Q: What does r2SCAN+U give for a (0001)-oriented surface of tusionite (MnSn(BO₃)₂)?
A: The surface energy is 1.06 J/m^2.

Q: What does DFT (r2SCAN) give for the (011) surface of La3Mn4Sn4 (space group Immm)?
A: The workfunction is 3.06 eV.